Calculated properties

compound	space group	case	theory	remark	result
gas-phase DEA channel Al(O2CH)3 + e⁻ → Al(O2CH)2 + O2CH⁻	-	-	B2GP-PLYP-D3(BJ)//ωB97X-D3(BJ)	not checked against measurements	minimum energy thermochemically required for the reaction at 0 K 2.52 eV
hydrogenated amorphous silicon carbonitride (a-SiCN:H, 39 at.% H, Si36N22C28H54 cell)	-	one He atom, lowest-energy site in one cell, centered 2.68 Å from the nearest atom of the pristine glass, shortest contact He–H 2.68 Å	r2SCAN on r2SCAN+rVV10 geometries	not checked against measurements; the glass is a bond-switching model	insertion energy (from the gas phase, negative when bound) 0.00 eV
clean (111) surface of copper	-	F atom (bonded to 3 Cu of the surface) of reacted ClF (split into F (on Cu) and Cl (on Cu)), adsorbed at an areal density of 1.14/nm²	PBEsol ΔSCF on r2SCAN+rVV10 geometries	not checked against measurements; other products may be lower	BE(F 1s) + Φ(adsorbate-free surface) − BE(F 1s, F bonded to Cl in ClF gas) -6.40 eV
SiOCH, modeled as methylated amorphous SiO2 with 2.8 Si-CH3 and 1.4 OH per nm²	-	H2 adsorbed on a full inhibitor layer of octylphosphonic acid (bound by OctPO3H2 + OH* → PC8H18O3* + H2O; 0.7 per nm²), lateral cell area: 1.45 nm²	HSE06-D3(BJ)//r2SCAN+rVV10	r2SCAN+rVV10 missed its lab check on layers' densities and losses; one patch of a glass that a learned potential made; the slab may have a lower form	molecular adsorption energy, E(surface + molecule) − E(surface) − E(molecule) -0.16 eV
a-Si3N4 with an areal density of 4.3 per nm² for NH2 and 4.3 per nm² for NH	-	WF6 adsorbed on a full inhibitor layer of acetylacetone (enol) (bound by Hacac + NH2* → C5H7O2* + NH3; 3.4 per nm²), lateral cell area: 1.16 nm²	optB88-vdW//r2SCAN+rVV10	not checked against measurements; one patch of a glass that a learned potential made; the slab has a lower form	molecular adsorption energy, E(surface + molecule) − E(surface) − E(molecule) -0.45 eV
gas-phase ion-pair formation e⁻ + Si(OMe)3(OiPr) → Si(OMe)2(OiPr)⁺ + OCH3⁻ + e⁻	-	-	ωB97M-V//ωB97X-D3(BJ)	not checked against measurements	minimum energy thermochemically required for the reaction at 0 K 9.68 eV
atomic Cl adsorbed on Si-terminated hexagonal MoSi2(10-11)	-	-	rev-vdW-DF2	this method missed its lab check	adsorption energy ΔE_ads (exothermic negative) -3.60 eV; reaction energy of formation from gaseous HCl and gaseous H2 -1.32 eV
5-atom Au cluster on Ru(0001), with a full layer of H in fcc hollows	-	-	r2SCAN+rVV10	this method missed its lab check; reactions weren't searched for, so a lower one may exist	energy difference E(surface bonds broken) − E(lowest intact form) -0.40 eV
Pd	Fm-3m	Cl trapped at a vacancy, Cl next to 12 Pd	RPBE on rescaled r2SCAN geometries	not checked against measurements; run without spin, though r2SCAN would give the crystal moments	binding energy of interstitial chlorine to the vacancy excluding ZPE (positive for attraction) 2.82 eV; E_b(Cl–vacancy) for interstitial Cl (positive = bound, incl. r²SCAN ZPE) 2.86 eV
OH-terminated amorphous Ta2O5 (4.7 OH nm⁻²)	-	reaction aniline → NHPh* + H* (by N-H scission), 1.27 nm² surface unit cell, gas-phase pressure of 10 Pa	transition-state theory on optB88-vdW//r2SCAN+rVV10	r2SCAN+rVV10 missed its lab check on sticking probabilities; one patch of a glass that a learned potential made; the product can fall back, so it assumes a further step that takes 1 s; the slab has a lower form; with estimated vibrations	log10 of the net rate per site in s⁻¹ at 150 °C, ignoring competing reactions -10.8; log10 of the net rate per site in s⁻¹ at 250 °C, ignoring competing reactions -9.0; log10 of the net rate per site in s⁻¹ at 350 °C, ignoring competing reactions -9.4; log10 of the net rate per site in s⁻¹ at 450 °C, ignoring competing reactions -10.1
Si	-	interstitial silicon complexed with substitutional tin (Si(i)–Sn(Si)), charge +1, spin 1/2, about Cs symmetry, nucleus: Si with 3 Si at 2.33 to 2.34 Å and 1 Sn at 2.53 Å, 4.7 Å from the atom with the most spin	DD-PBE0 on HSE06 geometries	this charge is never the stable one; the isotropic part lacks core polarization	isotropic hyperfine interaction with the ²⁹Si nucleus -33.3 MHz; A_dip(²⁹Si) (A∥ = A_iso + 2A_dip) -1.64 MHz
an adatom of Bi on free-standing monolayer PdSe2 (pentagonal)	-	-	r2SCAN+rVV10	not checked against measurements	binding energy of the free neutral atom to the sheet (positive if bound) 1.64 eV